Compound & Space group & Case & Functional & Remark & Result \\
\hline
reaction in water in which HO2⁻ oxidizes the Si-H bond of Si(GeH3)2(SiH3)-H (a molecular model of SiGe) & - & 3 additional explicit water molecules, 1 M etchant, stepwise oxidation & ωB97M-V/SMD//B3LYP-D4 & this method missed its lab check; probably too high, as this functional overestimates saddles with a long O-O bond & electronic energy of the second transition state relative to the separated reactants (H-O forms, Si-H breaks and O-O breaks) 42.9 kJ/mol \\
supported Ru_4 cluster on bare c-TaN(100) with a distorted substrate & - & most stable cluster geometry obtained, surface reaction not included & RPBE & the same calculation in r2SCAN+rVV10 missed its lab check; a soft, vacancy-free slab, unlike the real crystal & energy per atom relative to the bulk metal 1.44 eV; average binding energy per atom of the supported cluster, free-atom reference (positive = bound) 4.54 eV \\
Σ73 (981)[-111] symmetric tilt grain boundary in bcc W & - & - & LAK + Landauer transport & the same calculation in r2SCAN missed its lab check & RA product 1.04 fΩ m²; R̄ 42.3 %; areal Landauer conductance 0.4058 ×10¹⁵ S/m² \\
previously adsorbate-free (110) face of rutile-structure TiO2 loaded with 2.6 HCl per square nanometer & - & removal of one surface atom as H2O(g), surface unit cell of 1.15 nm² & RPBE//r2SCAN+rVV10 & not checked against measurements; an upper bound; sensitive to the slab's thickness & removal energy of the most easily removed site found, with surface species providing any ligands 1.08 eV \\
Si(100)-(2×1), with one NH2 and one H on each dimer, and every NH2 on the same side of the row & - & band of the Si-H stretch of SiH bonded to three Si (2 modes per cell) at the reacting site before the step N-H* + MoO2Cl2 → N-MoO2Cl* + HCl, 1.2 nm² cell & PBEsol & - & average length of the stretching bonds 1.512 Å \\
the reaction HCN* → CH* + N* on Si-terminated HfSi(210) (axes b < c < a) & - & - & harmonic transition-state theory on RPBE//rev-vdW-DF2 & - & lg(k_fwd/s⁻¹) at 200 °C 5.1; lg(k_fwd/s⁻¹) at 300 °C 6.5; lg(k_fwd/s⁻¹) at 400 °C 7.5; log₁₀(k_−1/s⁻¹), reverse step, per site with θ = 1 for each reacting adsorbate, T = 300 °C -1.3; log10 of the fraction of gas-phase collisions with the surface that lead to reaction at 300 °C -2.5 \\
aniline adsorbed on Ru(0001), with a full layer of H in fcc hollows & - & coverage 0.99 per nm², intact & r2SCAN+rVV10 & - & energy cost of deforming the surface to its adsorbed geometry 0.01 eV; ΔE_def of the adsorbate 0.01 eV; ΔE_int of the deformed adsorbate and slab -0.84 eV; nonlocal correlation contribution to the adsorption energy (dispersion) -0.53 eV \\
monoclinic hafnium dioxide & P21/c & oxygen-site fluorine (F_O), O sublattice position coordinated by 3 Hf atoms, mean separation 2.08 Å, total spin magnetization 0 μB (charge state +1), 1 μB (charge state 0) & DD-r2SCAN & from an extrapolated curve; such barriers missed their lab check, and real ones can be far lower & classical thermal barrier for electron capture from the 1D configuration-coordinate model, starting charge state +1 0.04 eV; Marcus barrier for electron capture in charge state +1 0.06 eV \\
yttrium monosilicide & Cmcm & stoichiometric compound & RPBE + transition-state theory with r2SCAN vibrations & the same calculation in r2SCAN missed its lab check on diffusion in compounds; a lower path may exist & activation energy for net-transport (non-tracer) diffusion of whole formula units along the b axis at 300 °C 4.39 eV; base-10 logarithm of the formula-unit diffusion coefficient for net, non-tracer transport along [010], in cm²/s, at 100 °C -58.5; base-10 logarithm of the formula-unit diffusion coefficient for net, non-tracer transport along [010], in cm²/s, at 300 °C -37.8; base-10 logarithm of the formula-unit diffusion coefficient for net, non-tracer transport along [010], in cm²/s, at 400 °C -32.0 \\
amorphous In-Ga-Zn-O (In:Ga:Zn = 10:1:1) & - & O atom (neighbours In at 2.08 Å (which has 5 O), In at 2.19 Å (5 O), In at 2.21 Å (5 O), In at 2.27 Å (5 O)), non-defective cell, melt-quench realization 1 & LAK ΔSCF on r2SCAN geometries & not checked against measurements; a learned potential made the glass & oxygen 1s core-level binding energy minus its mean value in the film without defects 0.16 eV \\
unsupported (112) nanosheet comprising 16 cationic layers of t-Hf0.5Zr0.5O2 (P42/nmc) & - & pristine surface, alternating planes of hafnium and zirconium, indexed using lattice parameters 3.6, 3.6 and 5.2 Å & r2SCAN+rVV10 & not checked against measurements; it may have no barrier to the lower form; only metastable & surface energy σ (mean of both faces) 1.94 J m⁻²; E − E(bulk monoclinic P21/c) 371.7 meV per cation; E_rel with respect to the lowest minimum located for this film 46 meV per cation; absolute vacuum-level difference between the two surfaces 0.01 eV \\
clean (100) facet of TiN & - & ordered monolayer of the phosphonic acid C18H39O3P (R-PO(OH)2 → RPO3* + H2, R = octadecyl), surface density 3.74 molecules per nm², 1 in each cell & BEEF-vdW on rev-vdW-DF2 geometries & this kind of calculation missed its lab check; such changes were mostly too negative & Φ_coated − Φ_uncoated 0.80 eV \\
face-centered cubic platinum & - & antimony at a substitutional site (Sb_Pt) & PBEsol & this method missed its lab check & Ω_rel 4.6 Å³; dE_f/dε for biaxial strain in the (111) plane, tension positive -64 meV/%; strain coefficient of the formation energy for uniaxial stress along [100], tension positive -14 meV/% \\
bare (111) face of copper & - & HfCl4 adsorbed on a full inhibitor layer of ethanol (bound by EtOH → C2H5O* + ½ H2; 4.7 per nm²), 1.48 nm² surface unit cell & r2SCAN+rVV10 & - & nearest-neighbour distance from the molecule's Hf to inhibitor H 3.22 Å; height of the precursor Hf atom above the topmost heavy atom of the undisturbed layer 3.3 Å; net charge of the adsorbed molecule by Bader charge analysis 0.00 e \\
OH-terminated α-Al2O3(0001) with 15.3 bridging OH nm⁻² & - & band of the bend of OH bonded to two Al (the highest in wavenumber of 3 such; 6 modes per cell) at the reacting site before the step O-H* + Hf(MeCp)2Me(OMe) → O-Hf(MeCp)2(OMe)* + CH4, 1.4 nm² supercell & r2SCAN+rVV10 & such values missed their lab check in r2SCAN+rVV10 & harmonic vibrational frequency (intensity-weighted average) 927 cm-1; harmonic frequency of the deuterated isotopologue (D replacing H) 697 cm-1 \\
4H-silicon carbide & P63mc & silicon-site calcium (Ca_Si), 4H, Si(k) site, charge state +1, 3 unpaired electrons, free-carrier scattering neglected, defect concentration 1 × 10²⁰ cm⁻³, directionally averaged & r2SCAN + T-matrix and Boltzmann transport & this method missed its lab check on dopants that give free carriers; the defect's scattering is probably a little low; leaves out scattering by the defect's spin or reorientation & lattice thermal conductivity κ_L at 300 K for a boundary mean free path of 20 nm 23.8 W/(m K); lattice thermal conductivity κ_L at 300 K for a boundary mean free path of 100 nm 48.7 W/(m K); lattice thermal conductivity κ_L at 300 K for a boundary mean free path of 1000 nm 79.1 W/(m K) \\
TiN(001)/a-HfO2/TiN(001) MIM structure with 5.2 added oxygen atoms per nm² & - & Si on Hf's site (3.1 Å into the amorphous HfO2 from the electrode's outer plane; nearest its centre are Si at 0.0 Å, O at 1.7 Å and O at 1.7 Å) in a stack & PBEsol on r2SCAN geometries & atoms' shifts narrowly missed their lab check; one small model of the interface; the stack has a lower, rebuilt form & defect-induced initial-state Hf 4f binding-energy shift for one atom 3.2 Å from the defect center (higher-valued of 2 site types at that distance) 0.21 eV; initial-state O 1s BE with the defect minus that without it, for one atom 3.2 Å from the defect center -0.30 eV; initial-state O 1s BE with the defect minus that without it, for one atom 3.4 Å from the defect center 0.14 eV; defect-induced Ti 2p BE shift without final-state effects (one atom 3.4 Å from the defect center, lower signed value of the 2 site types there) 0.05 eV; defect-induced initial-state Ti 2p binding-energy shift for one atom 3.4 Å from the defect center (higher-valued of 2 site types at that distance) 0.20 eV; initial-state O 1s BE with the defect minus that without it, for one atom 3.5 Å from the defect center -0.28 eV \\
EtCOOH adsorbed on bare Cu2O(111) & - & associative (non-dissociative) adsorption at 0.81 nm⁻² & RPBE-D3//r2SCAN+rVV10 & - & adsorption energy E_ads (negative = exothermic) -1.40 eV \\
α-cristobalite SiO2(101) with 4.9 single silanols per nm² & - & O atom (in C7H5O2Ru; bonded to C; one of 2 alike) of the adsorbed product of the step O-H* + RuCpEt(CO)2 → O-Ru(C5H5)(CO)2* + C2H6, coverage 0.61 per nm² & r2SCAN+rVV10 & the product may have lower forms & d(O–C) 1.14 Å; height above the topmost non-hydrogen atom of the adsorbate-free surface 1.2 Å \\
model native oxide of Mo: a-MoO3, 4.1 OH nm⁻² & - & reaction O-H* + Ru(acac)2(CO)2 → O-Ru(acac)(CO)2* + Hacac (Ru(acac)2(CO)2 = bis(acetylacetonato)dicarbonylruthenium), at a gas pressure of 10 Pa, in a 1.46 nm² simulation cell & transition-state theory on rev-vdW-DF2//r2SCAN+rVV10 & this method missed its lab check on sticking probabilities; an upper limit; from a constrained structure, not a true saddle; one patch of a glass that a learned potential made; with estimated vibrations & Arrhenius E_a of the reaction from the adsorbed state at 250 °C 0.80 eV; log10 of the forward rate constant from the adsorbed state (s⁻¹) at 250 °C 3.4; log10 of the reaction probability per impingement at T = 250 °C -7.1 \\
amorphous H12Si108 (a-Si:H, 10 at.% H) & - & reaction Si-Si + HF → Si-F + H-Si of one molecule with one Si-Si bond, local geometry of one bond chosen for a low-lying saddle point: length 2.49 Å, target Si attached to 4 Si, departing Si attached to 4 Si at 82°, 111° and 132° relative to the bond & r2SCAN on r2SCAN+rVV10 geometries & the same calculation in r2SCAN+rVV10 missed its lab check on reaction energies; a learned potential made the glass; some cells of the glass have a lower form & overall reaction energy from the free gas molecule and guest-free glass to the product (negative if downhill) -1.54 eV \\
gas-phase dissociation Cu(nacnac)(NH3)⁺ → Cu(nacnac) + NH3⁺ & - & nacnac: N,N'-dimethyl-2,4-pentanediiminato & ωB97M-V//ωB97X-D3(BJ) & not checked against measurements & ΔE_diss(0 K) 4.89 eV \\
free-standing (111) slab of polar orthorhombic (Pca21) ZrO2 with 3 cation layers & - & c-axis polarization, 46 Å² cell, 4 H2O added to each surface, 1 H⁺ relocated from the positively poled to the negatively poled surface & LDA on r2SCAN+rVV10 geometries & not checked against measurements; some molecules are loosely bound and turn easily; sensitive to the arrangement of H & electron potential energy in vacuum outside the positive polar surface minus that outside the negative one 0.56 eV \\
normal spinel magnesium aluminum oxide & - & oxygen-site fluorine (F_O) & DD-RSH-CAM & this charge state isn't settled & nearest-neighbour F–Mg distance, charge state +1 1.98 Å; displacement of F from the lattice site in charge state +1 0.12 Å; nearest-neighbour F–Mg distance, charge state -1 1.88 Å; displacement of F from the lattice site in charge state -1 1.26 Å \\
amorphous ternary oxide containing indium and gallium in a mole ratio of 1 to 1 & - & O atom (bonded to 2 In and 2 Ga; 3.50 Å from the defect) at an O vacancy holding one H (charge +1; as H on metal; the missing O was bonded to 3 In and 1 Ga; nearest metals Ga at 1.8 Å, In at 2.3 Å, In at 2.4 Å, Ga at 3.2 Å and In at 3.3 Å) & LAK on r2SCAN geometries & such values missed their lab check; a learned potential made the glass & ¹⁷O quadrupole coupling constant (C_Q) 3.80 MHz \\
beta-silicon nitride & P63/m & silicon-site iron (Fe_Si), defect charge -2, spin magnetic moment 4 μ_B & PBEsol & its small supercell probably lowers the symmetry & shortest Fe–N distance around Fe (×3) 1.92 Å; Fe–N distance (4th nearest N atom) 1.95 Å \\
Si–H bond cleavage in the silicon cluster model Si(SiH3)F2-H by OH⁻ in aqueous solution & - & plus 3 explicit H2O, etchant conc. 1 M, proceeding associatively & ωB97M-V/C-PCM//B3LYP-D4 & this method missed its lab check; the change with temperature is unreliable & decadic logarithm of the Eyring–Polanyi rate per bond in s⁻¹ at 80 °C with etchant at 1 mol dm⁻³ 1.8 \\
free pair of neutral oxygen and selenium atoms & - & lowest electronic state found, relative to the separated-atom limit & scalar-relativistic CCSD(T) & not checked against measurements & interatomic potential at 1 Å 34.50 eV; interatomic potential at 1.1 Å 16.65 eV; interatomic potential at 1.2 Å 6.370 eV; interatomic potential at 1.3 Å 0.633 eV; interatomic potential at 1.4 Å -2.405 eV; interatomic potential at 1.5 Å -3.847 eV \\
aqueous Al-N scission with HCl as the etching species (Al(OH)2(H2O)-NHAl(OH)2(H2O) cluster for AlN) & - & pathway with the new ligand coordinating to the metal first, 3 additional explicit waters, preformed etchant complex at 1 mol/L & ωB97M-V/C-PCM//B3LYP-D4 & this method missed its lab check; includes the metal's uptake of water; the metal may hold too few waters; forms with a further bridge, which can be much lower, were left out & free energy of the pre-reaction complex with respect to the isolated reactants at 25 °C -44.2 kJ mol⁻¹; ΔG‡(TS1) vs. separated reactants (Al–Cl formation, 25 °C) -16.8 kJ mol⁻¹; G_rel of the intermediate after coordination of a new non-water ligand to the metal and before bond cleavage (25 °C, reference: separated reactants) -28.1 kJ mol⁻¹; ΔG of TS2 vs. separated reactants (Al–N cleavage, 25 °C) -1.9 kJ mol⁻¹; relative Gibbs energy of the post-reaction complex (25 °C, separated reactants as zero) -68.4 kJ mol⁻¹ \\
substrate-free 1L 2H-MoSe2 with one W adatom & - & - & r2SCAN+rVV10 & the same atoms are lower as another defect; such values missed their lab check & E(2+/+) - E_VBM -0.45 eV; E_CBM - E(2+/+) 2.02 eV; ε(+2/+1) vs. vacuum -6.03 eV; E(+/0) - E_VBM 0.42 eV; E_CBM - E(+/0) 1.15 eV; ε(+1/0) vs. vacuum -5.16 eV \\
alpha-AlF3 & R-3c & interstitial Ti & DD-RSH-CAM & a lower state may be missing; this method missed its lab check on levels & ZPL of the conduction-band-to-defect transition (initial charge state +3) 9.24 eV; lattice relaxation energy for electron capture by the +3 charge state 1.90 eV; average vibrational quantum for electron capture by a centre of charge +3 69 meV; lower bound on the Huang–Rhys factor S for electron capture in charge state +3 27.4; classical energy barrier to non-radiative electron capture by the defect in charge state +3 7.07 eV; emission peak energy for radiative electron capture in charge state +3 7.34 eV \\
amorphous In-Ga-Zn-O (In:Ga:Zn = 1:1:2) & - & In atom (neighbours O at 2.07, 2.12, 2.16, 2.26 and 2.40 Å; nearest metal Ga at 2.85 Å; 2.25 Å from the defect) at an O vacancy (charge +1; the missing O was bonded to 1 In and 2 Ga; nearest metals Ga at 1.8 Å, In at 2.3 Å, Ga at 3.0 Å, Zn at 3.1 Å and Ga at 3.4 Å) & HSE06 on r2SCAN geometries & a learned potential made the glass; it may ionize in a larger cell; this form is never the stable one in HSE06 & local s spin magnetization inside the PAW sphere 0.043 electrons; on-site p spin magnetisation within the PAW radius 0.027 electrons; d spin density integrated over the atom's PAW sphere 0.010 electrons \\